{"compound": "LuCu2Si2", "space_group": "I4/mmm", "method": "phonons alone in r²SCAN, at 300 K", "electron mean free path λ at 300 K (r2SCAN) [nm]": 19.4}
{"compound": "Ti2ZnAl3", "space_group": "Cmmm", "method": "phonons alone in r²SCAN, at 300 K", "electron mean free path λ at 300 K (r2SCAN) [nm]": 9.3}
{"compound": "TaVRe2", "space_group": "Fm-3m", "method": "phonons alone in r²SCAN, at 300 K", "electron mean free path λ at 300 K (r2SCAN) [nm]": 22.9}
{"compound": "NaCl-type YSe", "method": "phonons alone in r²SCAN, at 300 K", "electron mean free path λ at 300 K (r2SCAN) [nm]": 2.9}
{"compound": "LiSn", "space_group": "P4/mmm", "method": "phonons alone in r²SCAN, at 300 K", "electron mean free path λ at 300 K (r2SCAN) [nm]": 11.0}
{"compound": "AcNiSi3", "space_group": "I4mm", "method": "phonons alone in r²SCAN, at 300 K", "electron mean free path λ at 300 K (r2SCAN) [nm]": 14.5}
{"compound": "ScRhH3", "space_group": "Cmcm", "method": "phonons alone in r²SCAN, at 300 K", "electron mean free path λ at 300 K (r2SCAN) [nm]": 28.1}
{"compound": "LaNiBN", "space_group": "P4/nmm", "method": "phonons alone in r²SCAN, at 300 K", "electron mean free path λ at 300 K (r2SCAN) [nm]": 4.1}
{"compound": "LaNiGeH", "space_group": "P4/nmm", "method": "phonons alone in r²SCAN, at 300 K", "electron mean free path λ at 300 K (r2SCAN) [nm]": 3.3}
{"compound": "HfTi2Ru3", "space_group": "P4/mmm", "method": "phonons alone in r²SCAN, at 300 K", "electron mean free path λ at 300 K (r2SCAN) [nm]": 36.5}
{"compound": "MgNi2Si2", "space_group": "I4/mmm", "method": "phonons alone in r²SCAN, at 300 K", "electron mean free path λ at 300 K (r2SCAN) [nm]": 7.5}
{"compound": "Hf2SiAsTe2", "space_group": "P-4m2", "method": "phonons alone in r²SCAN, at 300 K", "electron mean free path λ at 300 K (r2SCAN) [nm]": 16.1}
{"compound": "ScRhH", "space_group": "P4/mmm", "method": "phonons alone in r²SCAN, at 300 K", "electron mean free path λ at 300 K (r2SCAN) [nm]": 19.2}
{"compound": "Hf4Sn2B2C", "space_group": "R-3m", "method": "phonons alone in r²SCAN, at 300 K", "electron mean free path λ at 300 K (r2SCAN) [nm]": 10.8}
{"compound": "LuCu5", "space_group": "F-43m", "method": "phonons alone in r²SCAN, at 300 K", "electron mean free path λ at 300 K (r2SCAN) [nm]": 6.7}
{"compound": "Na2Ti5C3O4", "space_group": "R-3m", "method": "phonons alone in r²SCAN, at 300 K", "electron mean free path λ at 300 K (r2SCAN) [nm]": 9.5}
{"compound": "Zr3As2S", "space_group": "R-3m", "method": "phonons alone in r²SCAN, at 300 K", "electron mean free path λ at 300 K (r2SCAN) [nm]": 6.7}
{"compound": "K2PdC6Sb2", "space_group": "P-3m1", "method": "phonons alone in r²SCAN, at 300 K", "electron mean free path λ at 300 K (r2SCAN) [nm]": 12.6}
{"compound": "Li3P2", "space_group": "I4/mmm", "method": "phonons alone in r²SCAN, at 300 K", "electron mean free path λ at 300 K (r2SCAN) [nm]": 5.3}
{"compound": "LiPtH2", "space_group": "R-3m", "method": "phonons alone in r²SCAN, at 300 K", "electron mean free path λ at 300 K (r2SCAN) [nm]": 33.7}
{"compound": "Heusler ScCu2Al", "method": "phonons alone in r²SCAN, at 300 K", "electron mean free path λ at 300 K (r2SCAN) [nm]": 10.2}
{"compound": "LaO", "space_group": "P4/nmm", "method": "phonons alone in r²SCAN, at 300 K", "electron mean free path λ at 300 K (r2SCAN) [nm]": 9.4}
{"compound": "Pd5Tl3Se2", "space_group": "I4/mmm", "method": "phonons alone in r²SCAN, at 300 K", "electron mean free path λ at 300 K (r2SCAN) [nm]": 6.5}
{"compound": "LiLaI2", "space_group": "P-3m1", "method": "phonons alone in r²SCAN, at 300 K", "electron mean free path λ at 300 K (r2SCAN) [nm]": 8.2}